Simulation summary

HfSc3N4 [No. 221], +1.5% uniaxial strain along [001] | MACE-MPA-0 (machine-learned potential) | lowest q = 0 optical phonon frequency ν_opt (minus sign if imaginary) 143.9 1/cm
HfTaC [P3m1] | SevenNet-l3i5 (machine-learned potential) | lowest q = 0 optical phonon frequency ν_opt (minus sign if imaginary) 111.8 1/cm